Ni$_4$Sn$_3$Sb (C2/m)
functional: LDA
remark: doubtful: it includes the strain energy of another functional's geometry
energy relative to the Pmm2 order: 0.525 meV/atom

ordered Ti$_2$Te$_{2.5}$S$_{0.5}$ (C2/m)
functional: GGA-PBEsol
density of states within about 0.2 eV of the Fermi level: 0.451 states/eV per atom

TaReTe$_4$ (Pmmn)
functional: HSEsol
median energy of the optical transitions: 3.520 eV

MnNiGe$_4$ (P4/mmm)
functional: GGA-PBEsol
density of states within about 0.2 eV of the Fermi level: 0.566 states/eV per atom
spin polarisation near the Fermi level: -27.79 %
largest spin moment on one atom: 0.442 μB

La$_5$Nb$_2$O$_{12}$ (C2/m), [100] axis strained by +2.25%, remaining dimensions unchanged
functional: vdW-DF-cx
density of states within about 0.4 eV of the Fermi level: 0.114 states/eV per atom

Ba$_2$SH$_2$ (I4/mmm)
functional: GGA-PBEsol
lowest optical phonon at the zone centre (negative if imaginary): 69.97 cm⁻¹
mean electronic relative permittivity: 5.187
onset of strong absorption (10 per μm): 3.054 eV
reflectance at 589 nm: 19.33 %
refractive index at 589 nm: 2.569
extinction coefficient at 589 nm: 0.001

PbMgSSe (R3m), pressure: 2 GPa
functional: r²SCAN
volume: 22.7 Å³/atom

Zr$_2$Co$_2$Ag (P4/mbm)
functional: r²SCAN
formation energy: -0.13 eV/atom